Simulation summary

DFT-LDA predicts that tetragonal Ba2InOSr (P4/mmm, tetragonal) has a mean density of states in a window of roughly ±0.2 eV centred on E_F of 0.660 states/eV per atom, a Voigt–Reuss–Hill shear modulus of 25.06 GPa, a Hill-averaged Young's modulus of 63.30 GPa, a C11 of 75.75 GPa, a C12 of 18.38 GPa and a C13 of 33.98 GPa.
MS-PBEl gives tetragonal BaFPRu (P4/nmm, tetragonal) (+1% uniaxial strain parallel to [100]) a mean density of states in a window of roughly ±0.2 eV centred on E_F of 0.269 states/eV per atom.
rev-vdW-DF2 predicts that rhombohedral C2HfTa (R-3m, rhombohedral) ((10-10) plane strained biaxially by -1%) has a mean density of states in a window of roughly ±0.2 eV centred on E_F of 0.268 states/eV per atom, a mean Fermi speed of 7.595 10⁵ m/s, a ΔE vs. the undeformed cell of 4.640 meV per atom and a direction-averaged in-plane stress σ_ip (positive for tension) of -6.629 GPa.
rev-vdW-DF2 gives cubic GeNi2Si (Fm-3m, cubic) a mean density of states in a window of roughly ±0.2 eV centred on E_F of 0.448 states/eV per atom and a mean Fermi speed of 6.164 10⁵ m/s.
MGGAC predicts that orthorhombic BaHg4Y2 (Immm, orthorhombic) has a mean density of states in a window of roughly ±0.2 eV centred on E_F of 0.701 states/eV per atom.
N12-SX gives cubic Ag7Ge (Fm-3m, cubic) (using the Pd7Ge cell parameters) a mean density of states in a window of roughly ±0.2 eV centred on E_F of 0.258 states/eV per atom.
PBEsol+SOC gives tetragonal GdPd2Si2 (I4/mmm, tetragonal) (-1.5% uniaxial strain parallel to [001]) a mean density of states in a window of roughly ±0.2 eV centred on E_F of 0.524 states/eV per atom, a highest spin magnetic moment among all atomic sites of 6.759 Bohr magnetons and a maximum on-site orbital magnetic moment (absolute value) of 0.045 Bohr magnetons.
DFT (PBEsol) predicts that Hf6CuTeSe (P-6) has a mean density of states in a window of roughly ±0.2 eV centred on E_F of 0.501 states/eV per atom.
DFT (PBEsol) gives orthorhombic GeHf2NbSi2 (Cmmm, orthorhombic) (remark: doubtful) a mean density of states in a window of roughly ±0.2 eV centred on E_F of 0.472 states/eV per atom.
rev-vdW-DF2 predicts that WSb4 (C2/c) has a mean density of states in a window of roughly ±0.2 eV centred on E_F of 0.406 states/eV per atom.
r2SCAN meta-GGA predicts that tetragonal MoTa5W4 (P4/mmm, tetragonal) has a mean density of states in a window of roughly ±0.2 eV centred on E_F of 0.696 states/eV per atom.
MS2 predicts that Nb2TaMo6 (C2/m) (-1.5% uniaxial strain along [100]) has a mean density of states in a window of roughly ±0.2 eV centred on E_F of 0.497 states/eV per atom.
optB86b-vdW predicts that orthorhombic FeSi2Sn (Cmcm, orthorhombic) has a mean density of states in a window of roughly ±0.2 eV centred on E_F of 0.443 states/eV per atom.
HSE06 hybrid DFT gives tetragonal FeGe2MnY (I-4m2, tetragonal) ((001) plane strained biaxially by +0.75%) a mean density of states in a window of roughly ±0.2 eV centred on E_F of 0.391 states/eV per atom, a spin polarisation near the Fermi level of -25.00 % and a highest spin magnetic moment among all atomic sites of 3.584 Bohr magnetons.
GAM gives TaW5Mo (Fmm2) (-4.5% biaxial strain in the (001) plane, other dimensions held) a mean density of states in a window of roughly ±0.2 eV centred on E_F of 0.380 states/eV per atom.
SCAN predicts that trigonal Al3BN3Sb (P3m1, trigonal) has a mean density of states in a window of roughly ±0.2 eV centred on E_F of 0.153 states/eV per atom.